Simulation summary

1. Na2Cs in P63/mmc: PET-OMAD-S (machine-learned potential) VRH shear modulus G 2.26 GPa, E$_{VRH}$ 5.75 GPa, second-order elastic constant C$_{11}$ 7.40 GPa, second-order elastic constant C$_{12}$ 3.80 GPa, second-order elastic constant C$_{13}$ 1.07 GPa, second-order elastic constant C$_{33}$ 11.12 GPa
2. Sr$_{2}$AuSb in Fm$\bar{3}$m: PET-OMAD-S (machine-learned potential) VRH shear modulus G 24.11 GPa, E$_{VRH}$ 60.63 GPa, second-order elastic constant C$_{11}$ 85.12 GPa, second-order elastic constant C$_{12}$ 19.97 GPa, second-order elastic constant C$_{44}$ 19.68 GPa, ν (Hill average) 0.258
3. Ca$_{3}$AtI$_{5}$ in R3: PET-MAD-S 1.6+D3(BJ) (machine-learned potential) VRH shear modulus G 8.55 GPa, E$_{VRH}$ 21.17 GPa, ω$_{max}$(Γ) of the simulation cell 209.5 1/cm, mixing enthalpy with respect to P$\bar{3}$m1 CaAt$_{2}$ and P$\bar{3}$m1 CaI$_{2}$ 7.830 meV atom⁻¹, ν (Hill average) 0.238
4. AgGaZn$_{5}$ in P4/mmm: MACE-MPA-0 (machine-learned potential) VRH shear modulus G 15.30 GPa, E$_{VRH}$ 42.26 GPa, second-order elastic constant C$_{11}$ 72.55 GPa, second-order elastic constant C$_{12}$ 49.88 GPa, second-order elastic constant C$_{13}$ 50.54 GPa, second-order elastic constant C$_{33}$ 87.48 GPa
5. Mg2CdZnO4 in P-4m2: PBEsol VRH shear modulus G 34.15 GPa, E$_{VRH}$ 93.75 GPa, second-order elastic constant C$_{11}$ 189.8 GPa, second-order elastic constant C$_{12}$ 68.93 GPa, second-order elastic constant C$_{13}$ 111.7 GPa
6. HfAu$_{6}$Ga in P4/mmm: PET-OMat-S (machine-learned potential) (remark: doubtful: it relaxed to a cell whose proportions differ from the given one's by over 8%) VRH shear modulus G 9.33 GPa, E$_{VRH}$ 27.22 GPa, second-order elastic constant C$_{11}$ 120.0 GPa, second-order elastic constant C$_{12}$ 110.7 GPa, second-order elastic constant C$_{13}$ 110.9 GPa, second-order elastic constant C$_{33}$ 111.3 GPa
7. ordered Na$_{0.5}$Li$_{0.5}$SnI$_{3}$ in R3: PET-MAD-S 1.6 (machine-learned potential) VRH shear modulus G 6.95 GPa, E$_{VRH}$ 17.97 GPa, second-order elastic constant C$_{11}$ 21.26 GPa, second-order elastic constant C$_{12}$ 9.82 GPa, second-order elastic constant C$_{13}$ 11.06 GPa, second-order elastic constant C$_{33}$ 24.74 GPa
8. Ag$_{2}$ZnSiSe$_{4}$ in Pmn2$_{1}$: PET-OMat-S+D3(BJ) (machine-learned potential) VRH shear modulus G 16.54 GPa, E$_{VRH}$ 45.05 GPa, ω$_{max}$(Γ) of the simulation cell 422.6 1/cm, ν (Hill average) 0.362, longitudinal sound velocity v$_{l}$ (polycrystalline) 3.743 km s⁻¹, polycrystalline transverse sound velocity 1.740 km s⁻¹
9. ScNi$_{2}$P$_{2}$ in P$\bar{3}$m1: PBEsol VRH shear modulus G 58.82 GPa, E$_{VRH}$ 155.3 GPa, second-order elastic constant C$_{11}$ 221.3 GPa, second-order elastic constant C$_{12}$ 98.69 GPa, second-order elastic constant C$_{13}$ 112.2 GPa, second-order elastic constant C$_{33}$ 205.4 GPa
10. ordered In$_{0.5}$Al$_{0.5}$P$_{0.5}$Sb$_{0.5}$ in Pmc2$_{1}$: PET-MAD-S 1.6 (machine-learned potential) VRH shear modulus G 27.48 GPa, E$_{VRH}$ 71.10 GPa, ω$_{max}$(Γ) of the simulation cell 415.9 1/cm, ν (Hill average) 0.294, calculated Vickers hardness (empirical relation) 4.149 GPa, longitudinal sound velocity v$_{l}$ (polycrystalline) 4.580 km s⁻¹
11. W$_{2}$Al in I4/mcm: PET-OMat-S (machine-learned potential) VRH shear modulus G 91.61 GPa, E$_{VRH}$ 241.2 GPa, second-order elastic constant C$_{11}$ 311.3 GPa, second-order elastic constant C$_{12}$ 211.2 GPa, second-order elastic constant C$_{13}$ 139.5 GPa, second-order elastic constant C$_{33}$ 367.3 GPa
12. AuScO2 in R-3m: HSE06 VRH shear modulus G 48.25 GPa, E$_{VRH}$ 130.6 GPa, ω$_{max}$(Γ) of the simulation cell 677.9 1/cm, ν (Hill average) 0.353, longitudinal sound velocity v$_{l}$ (polycrystalline) 5.079 km s⁻¹, polycrystalline transverse sound velocity 2.422 km s⁻¹
13. Sc$_{3}$In$_{3}$ZrSe$_{8}$ in R$\bar{3}$m: PET-OMAD-S+D3(BJ) (machine-learned potential) VRH shear modulus G 29.98 GPa, E$_{VRH}$ 72.06 GPa, second-order elastic constant C$_{11}$ 84.78 GPa, second-order elastic constant C$_{12}$ 18.24 GPa, second-order elastic constant C$_{13}$ 21.68 GPa, second-order elastic constant C$_{33}$ 70.50 GPa
14. CdAg$_{2}$SnTe$_{4}$ in I$\bar{4}$2m: PBEsol VRH shear modulus G 13.40 GPa, E$_{VRH}$ 36.54 GPa, second-order elastic constant C$_{11}$ 55.43 GPa, second-order elastic constant C$_{12}$ 39.29 GPa, second-order elastic constant C$_{13}$ 39.31 GPa, second-order elastic constant C$_{33}$ 55.00 GPa
15. Na$_{4}$SrP$_{2}$ in R$\bar{3}$m: PET-MAD-S 1.6 (machine-learned potential) VRH shear modulus G 14.66 GPa, E$_{VRH}$ 38.27 GPa, second-order elastic constant C$_{11}$ 63.90 GPa, second-order elastic constant C$_{12}$ 31.10 GPa, second-order elastic constant C$_{13}$ 14.95 GPa, second-order elastic constant C$_{33}$ 50.46 GPa
16. TaNb2W3C3 in P3m1: PET-OMat-S (machine-learned potential) VRH shear modulus G 121.5 GPa, E$_{VRH}$ 314.9 GPa, second-order elastic constant C$_{11}$ 438.9 GPa, second-order elastic constant C$_{12}$ 137.7 GPa, second-order elastic constant C$_{13}$ 178.8 GPa, second-order elastic constant C$_{33}$ 453.6 GPa
17. SrWO$_{4}$ in P2/c: PBEsol VRH shear modulus G 39.26 GPa, E$_{VRH}$ 102.3 GPa, energy relative to the I41/a phase 35.57 meV atom⁻¹, ν (Hill average) 0.302, longitudinal sound velocity v$_{l}$ (polycrystalline) 4.547 km s⁻¹
18. ordered KNa$_{0.5}$Li$_{0.5}$S in P$\bar{4}$m2: PBEsol VRH shear modulus G 15.18 GPa, E$_{VRH}$ 38.64 GPa, second-order elastic constant C$_{11}$ 51.42 GPa, second-order elastic constant C$_{12}$ 12.58 GPa, second-order elastic constant C$_{13}$ 20.87 GPa
19. GaAl2N2As in I-4m2: PET-OMat-S (machine-learned potential) VRH shear modulus G 53.76 GPa, E$_{VRH}$ 140.2 GPa, second-order elastic constant C$_{11}$ 162.1 GPa, second-order elastic constant C$_{12}$ 101.1 GPa, second-order elastic constant C$_{13}$ 91.46 GPa, second-order elastic constant C$_{33}$ 179.0 GPa
20. Nb$_{3}$Zn$_{2}$ in I4/mmm: MACE-MPA-0 (machine-learned potential) VRH shear modulus G 34.47 GPa, E$_{VRH}$ 94.91 GPa, second-order elastic constant C$_{11}$ 180.3 GPa, second-order elastic constant C$_{12}$ 112.8 GPa, second-order elastic constant C$_{13}$ 90.36 GPa, second-order elastic constant C$_{33}$ 206.9 GPa
21. ScCu$_{4}$Ga in F$\bar{4}$3m: PBEsol VRH shear modulus G 63.22 GPa, E$_{VRH}$ 164.1 GPa, second-order elastic constant C$_{11}$ 197.6 GPa, second-order elastic constant C$_{12}$ 104.0 GPa, second-order elastic constant C$_{44}$ 77.33 GPa, ν (Hill average) 0.298
22. BeCu2GeS4 in I-42m: PBEsol VRH shear modulus G 41.20 GPa, E$_{VRH}$ 107.3 GPa, second-order elastic constant C$_{11}$ 122.8 GPa, second-order elastic constant C$_{12}$ 71.60 GPa, second-order elastic constant C$_{13}$ 73.63 GPa
23. Y$_{2}$MnRu$_{3}$Si$_{4}$ in C222: MACE-MPA-0 (machine-learned potential) VRH shear modulus G 61.81 GPa, E$_{VRH}$ 160.1 GPa, ω$_{max}$(Γ) of the simulation cell 381.5 1/cm, mixing enthalpy with respect to I4/mmm YMn$_{2}$Si$_{2}$ and I4/mmm YRu$_{2}$Si$_{2}$ 10.79 meV atom⁻¹, ν (Hill average) 0.295, longitudinal sound velocity v$_{l}$ (polycrystalline) 5.759 km s⁻¹
24. Sr$_{5}$MgSe$_{4}$S$_{2}$ in C2/m: PET-MAD-S 1.6 (machine-learned potential) VRH shear modulus G 31.63 GPa, E$_{VRH}$ 78.23 GPa, ω$_{max}$(Γ) of the simulation cell 240.6 1/cm, ν (Hill average) 0.237, longitudinal sound velocity v$_{l}$ (polycrystalline) 4.699 km s⁻¹, polycrystalline transverse sound velocity 2.760 km s⁻¹
25. InSiTe$_{3}$ in R$\bar{3}$: PET-OMAD-S+D3(BJ) (machine-learned potential) VRH shear modulus G 17.14 GPa, E$_{VRH}$ 44.66 GPa, second-order elastic constant C$_{11}$ 77.34 GPa, second-order elastic constant C$_{12}$ 25.72 GPa, second-order elastic constant C$_{13}$ 24.42 GPa, second-order elastic constant C$_{33}$ 46.04 GPa
26. orthorhombic ZnGa₂PbN₄ in #25: PBEsol VRH shear modulus G 71.90 GPa, E$_{VRH}$ 186.0 GPa, ν (Hill average) 0.293, longitudinal sound velocity v$_{l}$ (polycrystalline) 5.712 km s⁻¹, polycrystalline transverse sound velocity 3.089 km s⁻¹, Debye temperature from elastic wave velocities 437.7 K
27. trigonal NaInRuH₆ in #149: r²SCAN VRH shear modulus G 19.40 GPa, E$_{VRH}$ 50.81 GPa, second-order elastic constant C$_{11}$ 131.1 GPa, second-order elastic constant C$_{12}$ 64.67 GPa, second-order elastic constant C$_{13}$ 12.89 GPa
28. ZrZnSn in P6$_{3}$/mmc: MACE-MPA-0 (machine-learned potential) (remark: doubtful: it relaxed to a cell whose proportions differ from the given one's by over 8%) VRH shear modulus G 44.24 GPa, E$_{VRH}$ 114.3 GPa, ν (Hill average) 0.292, longitudinal sound velocity v$_{l}$ (polycrystalline) 4.423 km s⁻¹, polycrystalline transverse sound velocity 2.397 km s⁻¹, Debye temperature from elastic wave velocities 294.4 K
29. AgNbMoAl in P4mm: MACE-MPA-0 (machine-learned potential) VRH shear modulus G 44.25 GPa, E$_{VRH}$ 116.7 GPa, second-order elastic constant C$_{11}$ 164.5 GPa, second-order elastic constant C$_{12}$ 105.9 GPa, second-order elastic constant C$_{13}$ 72.07 GPa, second-order elastic constant C$_{33}$ 144.6 GPa
30. Ti$_{3}$Cu in Pm$\bar{3}$n: PET-OMAD-S (machine-learned potential) VRH shear modulus G 53.28 GPa, E$_{VRH}$ 138.1 GPa, second-order elastic constant C$_{11}$ 189.1 GPa, second-order elastic constant C$_{12}$ 75.03 GPa, second-order elastic constant C$_{44}$ 50.92 GPa, ν (Hill average) 0.296
31. In$_{2}$GeI$_{4}$ in C2/m: MACE-MPA-0 (machine-learned potential) VRH shear modulus G 5.96 GPa, E$_{VRH}$ 14.94 GPa, ν (Hill average) 0.254, longitudinal sound velocity v$_{l}$ (polycrystalline) 1.958 km s⁻¹, polycrystalline transverse sound velocity 1.125 km s⁻¹, Debye temperature from elastic wave velocities 108.0 K
32. ordered InAl$_{0.5}$Ga$_{0.5}$Te$_{3}$ in P1: PET-MAD-S 1.6 (machine-learned potential) VRH shear modulus G 15.16 GPa, E$_{VRH}$ 37.31 GPa, ν (Hill average) 0.230, longitudinal sound velocity v$_{l}$ (polycrystalline) 2.868 km s⁻¹, polycrystalline transverse sound velocity 1.698 km s⁻¹, Debye temperature from elastic wave velocities 172.1 K